Calculated properties

Compound  Symmetry  System  Functional  Mean transverse strain ε_trans [%]
titanium monoaluminide  #129  under uniaxial strain of +2% in the [110] direction  PBEsol  -0.752
YAlO3  R32  -1.2% uniaxial strain along [1-100]  PBEsol  0.423
anatase-type tin(IV) oxide  -  under uniaxial strain of +3% in the [001] direction  LDA  -0.922
LaPd2Ge2  #139  under uniaxial strain of -1.5% in the [001] direction  r2SCAN  0.586
TiNbCo6  #123  under uniaxial strain of +1% in the [001] direction  PBEsol  -0.343
TiNbN2  #123  under uniaxial strain of +0.5% in the [001] direction  PBEsol  -0.070
Hf4TiC2N3  #160  under uniaxial strain of +1.5% in the [0001] direction  r2SCAN  -0.301
LiBaGaP2  #119  under uniaxial strain of +2% in the [001] direction  PBEsol  -0.414